Computed values

Compound; Symmetry; System; Functional; Remark; Result
TiTa5C4; C2/m; (100) surface, ending in Ta2C over TiTaC2; r²SCAN; -; "out-of-plane displacement of outer tantalum atoms (positive away from the slab centre) -0.10 angstrom; out-of-plane displacement of outer carbon atoms (positive away from the slab centre) 0.12 angstrom"
Cu2GaBS4; I-4, #82; point defect N_S; r2SCAN with HSE06 band edges; further charges may be stable; "zero-phonon transition energy for electron capture by the q = 0 defect 2.58 eV; Franck–Condon relaxation energy on electron trapping by the 0 charge state 0.16 eV; average vibrational quantum for electron capture by a centre of charge 0 66 meV; configuration-coordinate crossing-point barrier for electron capture by the 0 charge state 9.47 eV; PL peak position for radiative electron capture by the 0 charge state 2.42 eV; emission FWHM at 300 K for electron capture in charge state 0 0.26 eV"
NiFe5O8; R-3m, #166; -; r²SCAN; -; "nearest-neighbour Fe–O distance 1.88 angstrom; nearest-neighbour Ni–O distance 2.05 angstrom"
Ca3HfZr2N6; C2/m, #12; point defect Nb_Zr; HSE06; -; "(+1/0) charge transition level above the VBM 1.41 eV; (+1/0) charge transition level below the CBM 0.00 eV"